Simulation summary

formula  space group  functional  remark  mixing enthalpy with respect to Immm GaAl$_{2}$PAs$_{2}$ and Immm InAl$_{2}$PAs$_{2}$ [meV/atom]
InGaAl4P2As4  C2/m  optB88-vdW  doubtful: it includes the strain energy of another functional's geometry  0.369